Task: estimate the DFT-PBEsol result for Y2TiMoCSi2 in Cm (Cm order with 33% unlike pairs).
Answer: density of states within about 0.4 eV of the Fermi level 0.601 states/eV per atom, spin polarisation near the Fermi level -1.10 %, largest spin moment on one atom 0.436 μB and energy relative to the Cm order with 100% unlike pairs 7.252 meV/atom

Task: estimate the DFT-r2SCAN result for Ni₄AgSe₈ in F-43m, cubic (uniaxial strain ε = +1.6% along [111]).
Answer: density of states within about 0.4 eV of the Fermi level 0.552 states/eV per atom, energy relative to the unstrained cell 0.989 meV/atom and uniaxial stress, positive in tension 1.034 GPa

Task: estimate the mBEEF result for Ag₅BiO₅ in C2/m, monoclinic.
Answer: density of states within about 0.4 eV of the Fermi level 0.327 states/eV per atom

Task: estimate the v2-sregTM result for SnGe₅ in P2₁/m, monoclinic ((001) biaxial strain, ε_∥ = +1.5%, ε_⊥ = 0).
Answer: density of states within about 0.4 eV of the Fermi level 0.062 states/eV per atom

Task: estimate the DFT (LDA) result for ZnAl₂B₆ in P6/mmm, hexagonal (P6/mmm chemical order, 42% hetero-pairs).
Answer: density of states within about 0.4 eV of the Fermi level 0.116 states/eV per atom

Task: estimate the DFT-r2SCAN result for TaCo in Pmma, orthorhombic.
Answer: density of states within about 0.4 eV of the Fermi level 0.949 states/eV per atom

Q: What does DFT-PBEsol give for PdF2 in Pa-3?
A: The density of states within about 0.4 eV of the Fermi level is 0.720 states/eV per atom.

Task: estimate the LAK result for HfWSi₂C₄ in P3m1, trigonal (P3m1 chemical order, 40% hetero-pairs).
Answer: density of states within about 0.4 eV of the Fermi level 0.301 states/eV per atom

Task: estimate the DFT-PBEsol result for TiVO₄ in I4₁md, tetragonal (uniaxial strain ε = +1% along [100]).
Answer: density of states within about 0.4 eV of the Fermi level 0.342 states/eV per atom, spin polarisation near the Fermi level 79.25 %, largest spin moment on one atom 0.971 μB, energy relative to the unstrained cell 1.082 meV/atom and uniaxial stress, positive in tension 3.748 GPa

Task: estimate the r2SCAN+SOC result for HfScIr₂ in P4₂/mmc, tetragonal (uniaxial strain ε = +3.6% along [100]) (remark: doubtful: the cells may differ in a second way, such as a distortion that only some of them made, so their differences needn't come from the stated change).
Answer: density of states within about 0.4 eV of the Fermi level 0.523 states/eV per atom

Task: estimate the DFT-r2SCAN result for U2Fe3Al in P63/mmc (remark: doubtful).
Answer: density of states within about 0.4 eV of the Fermi level 1.219 states/eV per atom, spin polarisation near the Fermi level -34.74 %, shear modulus (Hill average) 30.31 GPa, Young's modulus (Hill average) 83.08 GPa, elastic constant C11 143.2 GPa and elastic constant C12 120.3 GPa

Q: What does HSE12s+SOC give for BaLuP₂O₈ in P-3m1, trigonal (external pressure of 2 GPa)?
A: The density of states within about 0.4 eV of the Fermi level is 0.587 states/eV per atom.

Task: estimate the MGGAC result for Hf₄Pd₂AgAu₅ in I4mm, tetragonal (I4mm chemical order, 10% hetero-pairs).
Answer: density of states within about 0.4 eV of the Fermi level 0.346 states/eV per atom

Task: estimate the WC result for Pb₂CdSnS₄ in I4/mmm, tetragonal.
Answer: density of states within about 0.4 eV of the Fermi level 0.067 states/eV per atom

Q: What does DFT (LDA) give for SnGe₈C₇ in P3m1, trigonal?
A: The density of states within about 0.4 eV of the Fermi level is 0.206 states/eV per atom.

Task: estimate the MS-PBEl result for V₄Se₇S in P3m1, trigonal (non-spin-polarized).
Answer: density of states within about 0.4 eV of the Fermi level 0.625 states/eV per atom

Q: What does DFT-HSE06 give for Y₄RuNi₃ in I4/mmm, tetragonal (+1.5% biaxial strain parallel to (001))?
A: The density of states within about 0.4 eV of the Fermi level is 0.496 states/eV per atom.

Task: estimate the DFT-r2SCAN result for MnAl12 in Im-3 (+0.75% uniaxial strain along [111]).
Answer: density of states within about 0.4 eV of the Fermi level 0.269 states/eV per atom, energy relative to the unstrained cell 0.526 meV/atom and uniaxial stress, positive in tension 1.404 GPa

Q: What does TM give for Sc3In3Sb2Se4 in P-1?
A: The density of states within about 0.4 eV of the Fermi level is 0.188 states/eV per atom.

Q: What does DFT (LDA) give for PbSi₉C₂ in P3m1, trigonal?
A: The density of states within about 0.4 eV of the Fermi level is 0.182 states/eV per atom.

Q: What does DFT-PBEsol give for FePd₃ in P4/mmm, tetragonal?
A: The density of states within about 0.4 eV of the Fermi level is 1.046 states/eV per atom, the largest spin moment on one atom is 3.263 μB, the magnetocrystalline anisotropy (positive for an easy axis) is 0.009 meV/atom, the magnetocrystalline anisotropy per volume (positive for an easy axis) is 0.108 MJ/m³ and the orbital moment of the most magnetic element is 0.068 μB.
Measurements on FePd3 (Cu3Au type, Pm-3m) find an ordered moment of 2.72 μB (for Fe, ordered state).

Q: What does DFT-r2SCAN give for Ni₂AuCuIn₈ in P422, tetragonal (strained +2.25% in shear between [001] and [110])?
A: The density of states within about 0.4 eV of the Fermi level is 0.406 states/eV per atom, the energy relative to the unstrained cell is 0.375 meV/atom and the shear stress is 0.272 GPa.

Q: What does DFT-PBEsol give for Pb₃Nb₂TiO₉ in P-3m1, trigonal?
A: The density of states within about 0.4 eV of the Fermi level is 0.313 states/eV per atom, the shear modulus (Hill average) is 56.57 GPa, the Young's modulus (Hill average) is 154.2 GPa, the elastic constant C11 is 260.6 GPa, the elastic constant C12 is 144.5 GPa and the elastic constant C13 is 161.8 GPa.

Q: What does EV93 give for La3TiAl2O9 in P-3m1 (at 3 GPa)?
A: The density of states within about 0.4 eV of the Fermi level is 0.336 states/eV per atom, the spin polarisation near the Fermi level is 59.75 % and the largest spin moment on one atom is 0.666 μB.

Task: estimate the DFT-r2SCAN result for NbV₇C₈ in P3m1, trigonal.
Answer: density of states within about 0.4 eV of the Fermi level 0.677 states/eV per atom

Task: estimate the M11-L result for Ga₂AlN₂P in P6₃mc, hexagonal.
Answer: density of states within about 0.4 eV of the Fermi level 0.053 states/eV per atom

Task: estimate the rMS-RPBEl result for Pt2Ni3TiAl6 in Amm2 (+2.25% uniaxial strain along [100], other dimensions held) (remark: doubtful: the average over energy may be far from the value at the Fermi level itself, and can even change the other way).
Answer: density of states within about 0.4 eV of the Fermi level 0.456 states/eV per atom

Task: estimate the DFT-PBEsol result for Hf₂Si in Pnma, orthorhombic.
Answer: density of states within about 0.4 eV of the Fermi level 0.851 states/eV per atom, shear modulus (Hill average) 62.19 GPa, Young's modulus (Hill average) 162.6 GPa, energy relative to the I4/mcm structure 155.2 meV/atom, Poisson's ratio (Hill average) 0.307 and longitudinal speed of sound in a polycrystal 4.408 km/s

Q: What does DFT (LDA) give for CdSn2S3 in Cmcm?
A: The density of states within about 0.4 eV of the Fermi level is 0.091 states/eV per atom.

Q: What does DFT (LDA) give for Au₆Pd₂Sn₃Sb in Pmm2, orthorhombic (with the lattice vectors of Ni₆Pd₂Sn₃Sb)?
A: The density of states within about 0.4 eV of the Fermi level is 0.349 states/eV per atom.

Q: What does WC give for Hf₃TiBi₂As₂ in P-3m1, trigonal (P-3m1 chemical order, 50% hetero-pairs)?
A: The density of states within about 0.4 eV of the Fermi level is 0.376 states/eV per atom.

Q: What does DFT-HSE06 give for Zr₆GeSb₂ in P-62m, hexagonal (P-62m chemical order, 50% hetero-pairs)?
A: The density of states within about 0.4 eV of the Fermi level is 0.378 states/eV per atom.